Simulation summary

Within HSE06 ΔSCF, a Si atom (bonded to 3 O at 1.60 to 1.61 Å and 1 N at 1.73 Å; bonded to the added O; 0.8 Å into the amorphous SiO2 from the interface) at an N dangling bond (backed by two Si) with O in place of the N (charge 0; 0.1 Å into the amorphous SiO2 from the interface) in a stack of nitrided SiO2/Si(110) (remark: atoms' shifts narrowly missed their lab check; one small model of the interface; the frozen core made Si's shifts 12% too large in test molecules) is found to have a Si 2p core-level shift relative to the same atom in the defect-free structure of 0.37 eV.